First-principles data

## MoN (space group Pnma), interstitial Ar, most stable site, Ar takes a site of N and pushes that atom out, Ar next to 6 Mo and 9 N, host N displaced off the lattice sites
DFT-r2SCAN results
vibrational energy ħω of Ar in the fixed host (lowest of three modes): 35 meV
vibrational energy ħω of Ar in the fixed host (middle of three modes): 35 meV
vibrational energy ħω of Ar in the fixed host (highest of three modes): 37 meV

## Al (space group Fm-3m, no. 225), argon diffusing interstitially, Ar substituting for Al and displacing it when at rest, top saddle along the 3D diffusion path, Ar bonded to 7 Al, host Al shifted off ideal lattice positions
DFT-r2SCAN results
vibrational energy ħω of Ar in the fixed host (lower of two modes across the path): 22 meV
vibrational energy ħω of Ar in the fixed host (higher of two modes across the path): 26 meV

## TiSi2 (space group Cmcm, no. 63), argon diffusing interstitially, via kick-out of Si by Ar, at the rate-limiting saddle point for 3D diffusion, Ar coordinated by 3 Ti and 4 Si, host Si off-lattice
DFT-r2SCAN results
vibrational energy ħω of Ar in the fixed host (lowest of three modes): 37 meV
vibrational energy ħω of Ar in the fixed host (middle of three modes): 40 meV
vibrational energy ħω of Ar in the fixed host (highest of three modes): 48 meV

## Ti2N (space group P42/mnm, no. 136), argon at an interstitial site, ground-state configuration, Ar adjacent to 6 Ti and 6 N
DFT-r2SCAN results
vibrational energy ħω of Ar in the fixed host (lowest of three modes): 15 meV
vibrational energy ħω of Ar in the fixed host (middle of three modes): 31 meV
vibrational energy ħω of Ar in the fixed host (highest of three modes): 49 meV